According to DFT (r2SCAN), Sr$_{3}$Al$_{4}$Sn$_{2}$ in P$\bar{6}$2m has an average Bader volume of Sr of 20.0 Å^3, an average Bader volume of Al of 24.8 Å^3 and an average Bader volume of Sn of 40.0 Å^3.

According to r2SCAN+rVV10, La$_{6}$Sb$_{2}$PSe$_{3}$ in C2/m has a C44 of 70.7 GPa, a C55 of 30.5 GPa, a C66 of 26.7 GPa, a C15 of 20.0 GPa, a C25 of -10.2 GPa and a C35 of -7.6 GPa.

At the r2SCAN+U+rVV10 level, Tl$_{3}$V$_{2}$Br$_{9}$ in P6$_{3}$/mmc shows a 6s-projected electron count per Tl site in the occupied bands of 2.0, a normalized first moment of the occupied Tl 6s projected density of states about the VBM of -3.87 eV, a 6p-projected electron count per Tl site in the occupied bands of 0.8, a 3d-projected electron count per V site in the occupied bands of 3.5, a normalized first moment of the occupied V 3d projected density of states about the VBM of -1.83 eV and a 4p-projected electron count per Br site in the occupied bands of 5.4.

At the DFT (r2SCAN) level, Ca2(C2O4)Cl2·2H2O in C2/m shows an electron density-of-states effective mass of 5.7 m0, a 300 K effective density of conduction-band states N$_{C}$ of 3.4e+20 cm^-3, an energy difference between the first and second conduction bands of 2.34 eV, a hole effective mass m$_{h}$* of 5.6 m0, an effective hole mass for density of states calculations of 13 m0 and a valence band effective density of states N$_{v}$ at 300 K of 1.2e+21 cm^-3.